DFT results

Task: estimate the optB88-vdW+U result for PbCrF$_{6}$ in R$\bar{3}$m.
Answer: net magnetic moment μ 0.2 μB/atom